Task: estimate the ωB97M-V/SMD//B3LYP-D4 result for the aqueous cleavage of the Si-C bond of Si(OSiH3)2(OH)-CH3 (a cluster model of a low-k organosilicate) by water (3 further explicit waters, in pure water, associative path) (remark: this method missed its lab check).
Answer: effective activation Gibbs energy at 25 °C (maximum rise above the lowest preceding minimum, reactants included) 206.0 kJ mol⁻¹ and log10 of the Eyring rate constant per bond (s⁻¹) in pure water at 25 °C -23.3

Q: What does PBEsol give for randomly placed Co vacancies in CoSi2 (Fm-3m) (12.1 per 100 lattice sites, or 36% of the Co sites)?
A: The mass per unit volume is 4.37 g/cm^3 and the ΔV/V0 vs. the defect-free crystal with equal site count (uncertainty ≥ 0.5 percentage points) is -5.0 %.

Task: estimate the PBEsol result for boron- and lanthanum-codoped wurtzite AlN, with 12.5% and 12.5% of cation sites occupied, respectively (zero pressure, one Al36B6La6N48 SQS, single-domain state) (remark: not checked against measurements).
Answer: 33 component of the piezoelectric stress tensor e 1.72 C/m², 31 component of the piezoelectric stress tensor e -0.12 C/m², 15 component of the piezoelectric stress tensor e -0.73 C/m² and e31,f -0.80 C/m²

Q: What does r²SCAN ΔSCF on HSE06 geometries give for a Si atom (bonded to 1 H at 1.46 Å and 3 O at 1.62 to 1.64 Å; 3.1 Å into the amorphous SiO2 from the interface) in a stack of SiO2 on (001)-oriented Si (remark: atoms' shifts narrowly missed their lab check; one small model of the interface; the frozen core made Si's shifts 12% too large in test molecules; includes this model's interface dipole)?
A: The Si 2p XPS peak shift towards higher binding energy from the average position inside the elemental silicon is 3.43 eV.